With HISS, we obtain for V_O near the a-SiO2/a-InGaZnO4 interface, model 2 (distance to interface 1 = 0.4 Å, in a-SiO2, nearest neighbors 2 × In, 1 × Si) (remark: one site in one model; a metastable level in HSE06; includes a wider rearrangement of the stack; the same calculation in HSE06 missed its lab check) an E(+2/+1) − E_V, with E_V of amorphous InGaZnO4 of 2.26 eV and an E(+1/0) − E_V, with E_V of amorphous InGaZnO4 of 1.96 eV.
With HISS, we obtain for substitutional Al on an Ga site near the amorphous Al2O3/amorphous InGaZnO4 interface (distance from interface 1 into the amorphous InGaZnO4: 2.2 Å) (remark: one site in one model; a metastable level in HSE06; includes a wider rearrangement of the stack; the same calculation in HSE06 missed its lab check) an E(+2/+1) − E_V, with E_V of amorphous InGaZnO4 of 2.42 eV and an E(+1/0) − E_V, with E_V of amorphous InGaZnO4 of 1.39 eV.